First-principles data

| Formula | Symmetry | Functional | Result | measured |
|---|---|---|---|---|
| Mg3BiSb | P3m1, No. 156 | HSE06 | theoretical min. direct gap 0.97 eV; mass density 4.98 g/cc; E_hull (compound itself excluded from the hull) 8 meV atom⁻¹ | - |
| 2H-AgCoO2 | P63/mmc | r2SCAN+U | formation energy from the elements -0.94 eV per atom | - |
| orthorhombic dysprosium orthoaluminate | - | r2SCAN+rVV10 | formation energy from the elements -3.75 eV per atom | formation enthalpy = -1794.6 kJ/mol (perovskite, 298 K) |
| LiYSiO4 | P2_1/c, No. 14 | G0W0@r2SCAN (with r2SCAN's spin-orbit coupling added) | theoretical minimum direct band gap (G0W0+SOC) 8.17 eV; theoretical difference between the direct and fundamental band gaps (G0W0+SOC) 0.00 eV | - |
| BaZn2O3 | Cmc2_1, No. 36 | r2SCAN+rVV10 | pressure coefficient of the mean refractive index 0.61 10⁻³ per GPa; largest stress-optical coefficient 10.77 per TPa; largest longitudinal-mode acousto-optic figure of merit 1.54 10⁻¹⁵ s³/kg; highest value of the Brillouin figure n⁷p²/(ρv) 75.0 10⁻⁹ m² s/kg | - |
| In2Te | R-3m, No. 166 | r2SCAN+rVV10 | B0 30 GPa | - |
| Nb4BeC2 | Cmcm, No. 63 | anisotropic Eliashberg theory in r2SCAN | anisotropic Eliashberg Tc (r2SCAN, with any spin-orbit correction) 0.2 K | - |
| ZrNi4As2 | P4_2/mnm, No. 136 | r2SCAN | formation energy from the elements -0.57 eV per atom | - |
| KInBr4 (potassium tetrabromoindate) | Pnna, No. 52 | r2SCANh | static dielectric constant ε0 5.5 | - |
| Fe2AlB2 MAB phase | - | r2SCAN | mass density 5.89 g/cc; E_hull (compound itself excluded from the hull) 7 meV atom⁻¹; cohesive energy 5.37 eV per atom; N(EF) 0.13 per eV per atom | - |
| Ac4GeSe3 | R-3m, No. 166 | r2SCAN | formation energy from the elements -1.89 eV per atom | - |
| SrAg2Si2 | I4/mmm | r2SCAN | theoretical energy band gap 0.00 eV | - |